First-principles data

O interstitial near the m-ZrO2(001)/a-SiO2 interface, 3.6 Å into the monoclinic ZrO2 from interface 1, bonded to 1 O + 3 Zr at charge +2, bonded to 3 Zr at charge -2 / HISS (remark: one site in one model; includes a wider rearrangement of the stack; the defect moves or rebonds away from this site; its depth differs with its charge; the same calculation in HSE06 missed its lab check) / transition level above valence band of monoclinic ZrO2 (0/-2) 2.25 eV